DFT results

r2SCAN-L run on rock-salt HfN (Fm-3m, cubic), Ni replacing Hf (Ni_Hf), on 1 of 16 sublattice sites (remark: doubtful: it includes the strain energy of another functional's geometry) finished: substitution energy = 2.77 eV
r2SCANh run on orthorhombic MgLaNO (Pca2₁, orthorhombic), neutral antisite Mg on the La sublattice (Mg_La), supercell size: 32 atoms (remark: doubtful) finished: total spin magnetic moment of the cell = 1 μB
MACE-MPA-0 (machine-learned potential) run on trigonal CaMgRu₂O₆ (P312, trigonal) (remark: not the ground state) finished: atomic volume = 12.5 Å³ per atom
DFT-r2SCAN run on hexagonal La₅Pb₃C (P6₃/mcm, hexagonal), P replacing C (P_C), on 1 of 4 sublattice sites finished: substitution energy = -3.20 eV
DFT-PBEsol run on α-SnS (Pnma, orthorhombic), Ca replacing Sn (Ca_Sn), on 1 of 16 sublattice sites finished: substitution energy = -2.88 eV
DSH run on monoclinic Li₄Ca₃Si₂N₆ (C2/m, monoclinic) finished: calculated maximum gap around the Fermi energy = 4.384 eV, calculated HOMO-LUMO energy gap ΔEHL = 4.384 eV
DFT-HSE06 run on trigonal Pb₂SnS₂Te (P-3m1, trigonal), (10-10) surface, 14.8 Å slab finished: calculated energy gap = 1.43 eV
DFT-HSE06 run on hexagonal V₄GaGeC₂ (P-6m2, hexagonal), (11-20) surface, 7.3 Å slab finished: WF = 3.93 eV
HISS run on orthorhombic Ba₂TiS₃Se (Immm, orthorhombic), (010) surface, 4.9 Å slab finished: electron affinity χ = 2.90 eV
DFT-PBEsol run on trigonal Hf₃NbAl₂ (P-3m1, trigonal) finished: near-Fermi-level density of states (DOS, window half-width ≈ 0.2 eV) = 0.872 states/eV per atom, GH = 60.54 GPa, E_VRH = 157.0 GPa, C11 = 223.2 GPa, C12 = 104.3 GPa, C13 = 71.68 GPa
MACE-MPA-0 (machine-learned potential) run on orthorhombic AgCuNiSn (Ama2, orthorhombic) finished: atomic volume = 15.5 Å³ per atom
DFT-HSE06 run on Sr5Ge3 (I4/mcm), In substituting for Ge (8-fold site), 1 in 12 (remark: doubtful: it includes the strain energy of another functional's geometry) finished: substitution energy = 0.60 eV